DFT results

With r²SCAN + T-matrix and Boltzmann transport, we obtain for Si-site Ir in 4H-silicon carbide (4H polytype, hexagonal (h) Si site, charge +1, no free-carrier scattering, 1e20 defects/cm³, 300 K, relaxation-time approximation) (remark: this method missed its lab check on dopants that give free carriers; the defect's scattering is probably a little low) a vibrational frequency below which modes carry 50% of the phonon heat flux of 6.2 THz and a phonon MFP at 50% thermal conductivity accumulation of 93 nm.
With HSE06 (partly with r²SCAN force constants) + T-matrix and Boltzmann transport, we obtain for O-site As in α-aluminum oxide (charge -1, no free-carrier scattering, 1e20 defects/cm³, 300 K, relaxation-time approximation) (remark: the same calculation in r2SCAN missed its lab check on dopants that give free carriers; the defect's scattering is probably a little low) a vibrational frequency below which modes carry 50% of the phonon heat flux of 3.9 THz and a phonon MFP at 50% thermal conductivity accumulation of 39 nm.
With HSE06 (partly with r²SCAN force constants) + T-matrix and Boltzmann transport, we obtain for Mg-site B in magnesium oxide (MgO) (neutral, 1 unpaired electron, B relaxed off the site, 1e20 defects/cm³, 300 K, relaxation-time approximation) (remark: the same calculation in r2SCAN missed its lab check; leaves out scattering by the defect's spin or reorientation) a vibrational frequency below which modes carry 50% of the phonon heat flux of 5.1 THz and a phonon MFP at 50% thermal conductivity accumulation of 36 nm.
Calculations on a substitutional Cl impurity in cubic carbon (C) (space group Fd-3m, #227) (charge +2, 1 unpaired electron, no free-carrier scattering, 1e20 defects/cm³, 300 K, relaxation-time approximation) with HSE06 (partly with r²SCAN force constants) + T-matrix and Boltzmann transport (remark: the same calculation in r2SCAN missed its lab check on dopants that give free carriers; leaves out scattering by the defect's spin or reorientation; from a small supercell, whose images affect the defect strongly; the force constants are rough) yield a vibrational frequency below which modes carry 50% of the phonon heat flux of 4.7 THz and a phonon MFP at 50% thermal conductivity accumulation of 2100 nm.
Calculations on Ga-site W in gallium nitride (GaN) (charge +3, no free-carrier scattering, 1e20 defects/cm³, 300 K, relaxation-time approximation) with PBEsol (partly with r²SCAN force constants) + T-matrix and Boltzmann transport (remark: the same calculation in r2SCAN missed its lab check on dopants that give free carriers; the defect's scattering is probably a little low; from a small supercell, whose images affect the defect strongly) yield a vibrational frequency below which modes carry 50% of the phonon heat flux of 1.7 THz and a phonon MFP at 50% thermal conductivity accumulation of 1100 nm.
With PBEsol (partly with r²SCAN force constants) + T-matrix and Boltzmann transport, we obtain for V on In's site in ZnInGaO4 (space group R3m) (ordered model, charge +2, no free-carrier scattering, 1e20 defects/cm³, 300 K, relaxation-time approximation) (remark: the same calculation in r2SCAN missed its lab check on dopants that give free carriers; the defect's scattering is probably a little low; the change in the bonds probably reaches beyond the atoms calculated; the real, disordered material conducts heat much less well) a vibrational frequency below which modes carry 50% of the phonon heat flux of 1.3 THz and a phonon MFP at 50% thermal conductivity accumulation of 260 nm.
With PBEsol (partly with r²SCAN force constants) + T-matrix and Boltzmann transport, we obtain for Al-site Si in aluminum nitride (AlN) (charge +1, no free-carrier scattering, 1e20 defects/cm³, 300 K, relaxation-time approximation) (remark: the same calculation in r2SCAN missed its lab check on dopants that give free carriers; the defect's scattering is probably a little low) a vibrational frequency below which modes carry 50% of the phonon heat flux of 4.7 THz and a phonon MFP at 50% thermal conductivity accumulation of 290 nm.
Calculations on Ge-site Ta in zinc-blende GeSi (ordered model, charge -1, 2 unpaired electrons, no free-carrier scattering, 1e20 defects/cm³, 300 K, relaxation-time approximation) with PBEsol (partly with r²SCAN force constants) + T-matrix and Boltzmann transport (remark: the same calculation in r2SCAN missed its lab check on dopants that give free carriers; leaves out scattering by the defect's spin or reorientation; from a small supercell, whose images affect the defect strongly; the real, disordered material conducts heat much less well) yield a vibrational frequency below which modes carry 50% of the phonon heat flux of 1.2 THz and a phonon MFP at 50% thermal conductivity accumulation of 680 nm.
Calculations on Ga-site Ru in gallium arsenide (GaAs) (charge +1, no free-carrier scattering, 1e20 defects/cm³, 300 K, relaxation-time approximation) with PBEsol (partly with r²SCAN force constants) + T-matrix and Boltzmann transport (remark: the same calculation in r2SCAN missed its lab check on dopants that give free carriers; the defect's scattering is probably a little low; from a small supercell, whose images affect the defect strongly) yield a vibrational frequency below which modes carry 50% of the phonon heat flux of 1.5 THz and a phonon MFP at 50% thermal conductivity accumulation of 250 nm.
With r²SCAN + T-matrix and Boltzmann transport, we obtain for In-site Be in indium phosphide (InP) (charge -1, no free-carrier scattering, 1e20 defects/cm³, 300 K, relaxation-time approximation) (remark: this method missed its lab check on dopants that give free carriers; the defect's scattering is probably a little low) a vibrational frequency below which modes carry 50% of the phonon heat flux of 1.2 THz and a phonon MFP at 50% thermal conductivity accumulation of 510 nm.
With r²SCAN + T-matrix and Boltzmann transport, we obtain for B-site Zn in cubic boron nitride (BN) (space group F-43m, #216) (charge +1, 2 unpaired electrons, no free-carrier scattering, 1e20 defects/cm³, 300 K, relaxation-time approximation) (remark: this method missed its lab check on dopants that give free carriers; the defect's scattering is probably a little low; leaves out scattering by the defect's spin or reorientation; rough, as its spin state depends on the k-points; sensitive to a small gap between the defect's levels) a vibrational frequency below which modes carry 50% of the phonon heat flux of 11 THz and a phonon MFP at 50% thermal conductivity accumulation of 84 nm.